- Mo(110)-(2×1)-O (θ = 1/2, 3-fold hollow sites), surface Mo atom (bonded to 2 O and 10 Mo, and to O of the adsorbate; 1.1 Å below the adsorbate-free surface's top heavy atom) beside intact adsorbed RuCpEt(CO)2, surface concentration Γ = 0.89 nm⁻²: r2SCAN on r2SCAN+rVV10 geometries ground-state partial charge on Mo from Bader analysis 0.75 e, final-state Bader charge of Mo, including the core-hole charge 0.29 e
- a-InGaZnO4 cooled at a rate of 270 × 10¹² K/s, Ga atom (bonded to 4 O at 1.83 to 1.90 Å), defect-free, melt-quenched sample 1: DFT (r2SCAN) (remark: such values missed their lab check; a learned potential made the glass) ⁷¹Ga C_Q 30.3 MHz, quadrupolar asymmetry 0.37